Simulation summary

Gd<sub>2</sub>Mg<sub>3</sub>Ni<sub>2</sub> intermetallic (space group Cmmm, No. 65); r2SCAN; average Bader volume of Gd: 19.8 Å³; average Bader volume of Mg: 22.5 Å³; average Bader volume of Ni: 22.6 Å³
HfPt<sub>9</sub>Al<sub>2</sub> intermetallic (space group P4/mmm, No. 123); r2SCAN; average Bader volume of Hf: 11.1 Å³; average Bader volume of Pt: 17.8 Å³; average Bader volume of Al: 5.4 Å³
Mg<sub>3</sub>CuGa<sub>2</sub> intermetallic (space group Ibam, No. 72); r2SCAN; average Bader volume of Mg: 7.2 Å³; average Bader volume of Cu: 17.9 Å³; average Bader volume of Ga: 34.7 Å³
ZrPdGa<sub>2</sub> intermetallic (space group Cmcm, No. 63); r2SCAN; average Bader volume of Zr: 15.1 Å³; average Bader volume of Pd: 19.8 Å³; average Bader volume of Ga: 16.0 Å³
C<sub>16</sub>H<sub>20</sub>O (space group P2<sub>1</sub>, No. 4); r2SCAN+rVV10; average Bader volume of C: 9.9 Å³; average Bader volume of H: 6.6 Å³; average Bader volume of O: 15.5 Å³
barium mercury sulfide BaHgS<sub>2</sub> (space group Pmc2<sub>1</sub>, No. 26); r2SCAN+rVV10; average Bader volume of Ba: 26.7 Å³; average Bader volume of Hg: 25.8 Å³; average Bader volume of S: 29.3 Å³
Sc<sub>3</sub>Mg<sub>2</sub>Cu intermetallic (space group P4/mmm, No. 123); r2SCAN; average Bader volume of Sc: 16.3 Å³; average Bader volume of Mg: 25.9 Å³; average Bader volume of Cu: 27.5 Å³
cerium plutonium hydride CePuH<sub>4</sub> (space group P4/mmm, No. 123); r2SCAN; average Bader volume of Ce: 22.0 Å³; average Bader volume of Pu: 23.6 Å³; average Bader volume of H: 8.7 Å³
Ag<sub>2</sub>ZnGa<sub>2</sub> intermetallic (space group Cmc2<sub>1</sub>, No. 36); r2SCAN; average Bader volume of Ag: 18.6 Å³; average Bader volume of Zn: 14.9 Å³; average Bader volume of Ga: 16.4 Å³
strontium mercury protactinium chloride SrHgPaCl<sub>6</sub> (space group P-31c, No. 163); r2SCAN+rVV10; average Bader volume of Sr: 19.6 Å³; average Bader volume of Hg: 45.1 Å³; average Bader volume of Pa: 19.9 Å³; average Bader volume of Cl: 36.2 Å³
ordered Pd<sub>8</sub>Sb<sub>0.5</sub>P<sub>2.5</sub> (space group P-1, No. 2); r2SCAN; average Bader volume of Pd: 15.4 Å³; average Bader volume of Sb: 16.8 Å³; average Bader volume of P: 12.8 Å³
rubidium gold hydride Rb<sub>7</sub>Au<sub>4</sub>H (space group C2/m, No. 12); r2SCAN; average Bader volume of Rb: 34.0 Å³; average Bader volume of Au: 54.6 Å³; average Bader volume of H: 16.9 Å³
CrNi<sub>6</sub>Au intermetallic (space group P4/mmm, No. 123); r2SCAN; average Bader volume of Cr: 9.7 Å³; average Bader volume of Ni: 11.1 Å³; average Bader volume of Au: 16.8 Å³
Ba2Au3Bi5 (space group Ibam); r2SCAN+rVV10; average Bader volume of Ba: 29.6 Å³; average Bader volume of Au: 28.6 Å³; average Bader volume of Bi: 32.5 Å³
Cs2Li4BiAs (space group Pmm2); r2SCAN+rVV10; average Bader volume of Cs: 44.5 Å³; average Bader volume of Li: 4.4 Å³; average Bader volume of Bi: 70.1 Å³; average Bader volume of As: 60.6 Å³
cesium sodium rhodium iodide Cs<sub>2</sub>NaRhI<sub>6</sub> (space group Fm-3m, No. 225); r2SCAN+rVV10; average Bader volume of Cs: 39.9 Å³; average Bader volume of Na: 9.7 Å³; average Bader volume of Rh: 16.3 Å³; average Bader volume of I: 46.8 Å³